Calculated properties

## amorphous InGaZnO4, Zn atom (bonded to 4 O; 3.94 Å from the defect) at an O vacancy (charge +2; the missing O was bonded to 1 Ga and 2 Zn; nearest metals Zn at 2.2 Å, Ga at 2.5 Å, Zn at 2.8 Å, Ga at 3.1 Å and Ga at 3.5 Å)
DFT (r2SCAN) results
remark: not checked against measurements; a learned potential made the glass; without the cell's charged background, about 0.2 eV higher per unit of positive charge; with the core hole its sign may differ
initial-state zinc 1s core-electron binding energy minus its mean value in the film without defects: -0.14 eV
initial-state zinc 1s core-electron binding energy minus that of the same atom without the defect: -0.08 eV

## β-Ga2O3 (C2/m), N at the O position (NO), 3-coordinated O site shared by two Ga tetrahedra, net charge +1, nitrogen shifted off the lattice site, phonon–carrier scattering omitted, N_defect = 1×10^20 cm^-3, orientation-averaged
r²SCAN + T-matrix and Boltzmann transport results
remark: this method missed its lab check on dopants that give free carriers
lattice thermal conductivity κL at room temperature in the mass-only approximation for defect scattering: 18.7 W/mK

## perovskite-type LaAlO3, epitaxial (110) film, +2% in-plane biaxial strain, C2/c symmetry
r²SCAN+rVV10 results
remark: not checked against measurements
O-projected weight of the valence band edge: 0.96
La-projected weight of the conduction band edge: 0.88
O-projected weight of the conduction band edge: 0.12

## wurtzite AlN doped with 25% In on the cation sites, unstressed, one Al36In12N48 SQS, +P to −P along the lowest unconstrained path located, 48 f.u. switched
HSE06 on r²SCAN+rVV10 geometries results
remark: not checked against measurements
ferroelectric switching barrier: 93.7 meV per formula unit

## aluminum nitride (AlN), C at an interstitial site (C_i)
r²SCAN with HSE06 band edges results
remark: a lower state may be missing
zero-phonon line for hole capture in charge state 0: 2.87 eV
relaxation energy for hole capture in charge state 0: 1.15 eV
mean phonon energy Eph for capture of a hole by the 0 charge state: 95 meV
lower bound on the Huang–Rhys factor S for hole capture in charge state 0: 12.1
classical energy barrier for hole capture by multiphonon emission at charge 0: 0.64 eV
PL band width W(300 K) for hole capture by the 0 state: 0.80 eV

## the fcc Rh(111) / 1 atomic plane of hcp Ru(0001) / fcc Rh(111) junction, listed from the bottom up, strained by up to 0.4%, close-packed rows parallel, the two leads twinned
RPBE results
remark: the same calculation in r2SCAN missed its lab check; an idealized interface
Ru/upper Rh interface work of adhesion: 4.35 J/m^2

## normal Hf-O bond near the interface of a-HfO2 on a-InGa3Zn2O8, 3.0 Å into the amorphous HfO2 from interface 1, total charge 0, reaction: Hf-O + H2O → Hf-OH + H-O
RPBE results
remark: one path at one site in one model; a route with other bond changes is lower; may include a change elsewhere in the stack; the products have a lower arrangement; not checked against measurements
ETS − EFS: 0.93 eV

## amorphous In-Ga-Zn oxide (In:Ga:Zn = 5:1:6), 12 O atoms (those within 4 Å of the defect) at interstitial H (charge -1; as H on metal; nearest metals Zn at 1.7 Å, Zn at 1.8 Å, In at 2.6 Å, In at 2.9 Å and Ga at 3.0 Å)
DFT (r2SCAN) results
remark: not checked against measurements; a learned potential made the glass; usually not the lowest form at this charge; without the cell's charged background, about 0.2 eV higher per unit of positive charge
average initial-state O 1s core-level binding energy shift relative to the same atoms in the defect-free structure: -0.09 eV

## the gas-phase protolysis Ir(EtCp)(cod) + HCl → Ir(cod)Cl + EtCpH, EtCpH: 1-ethylcyclopentadiene, cod: 1,5-cyclooctadiene
ωB97M-V//ωB97X-D3(BJ) results
remark: this method missed its lab check on activation energies; the saddle lies below the separated products
ΔH‡(298 K) relative to separated reactants on the singlet surface: 100.7 kJ mol⁻¹

## gaseous HfCl2Br2, name: dibromodichlorohafnium
binary-encounter-Bethe (BEB) theory on Hartree-Fock orbitals with an ωB97M-V threshold results
remark: not checked against measurements; Hartree-Fock's electronic state may differ from DFT's
total electron ionization (EI) cross-section maximum: 16.6 Å²
energy of the electron-impact ionisation cross-section maximum: 68 eV

## gas-phase dissociative electron attachment e⁻ + Sn(iPr)(NMe2)3 → Sn(iPr)(NMe2)2 + NMe2⁻
B2GP-PLYP-D3(BJ)//ωB97X-D3(BJ) results
remark: not checked against measurements
thermochemical reaction threshold ΔE(0 K): 2.07 eV

## cubic diamond (C), substitutional O dopant (OC), q = -1, S = 1/2, n_def = 1 × 10²⁰ cm⁻³, no scattering by free electrons or holes
r²SCAN + T-matrix and Boltzmann transport results
remark: this method missed its lab check on dopants that give free carriers; leaves out scattering by the defect's spin or reorientation; rough, as its spin state depends on the k-points
phonon thermal conductivity at 200 K: 1420 W/mK
phonon thermal conductivity at 400 K: 536 W/mK
phonon thermal conductivity at 600 K: 436 W/mK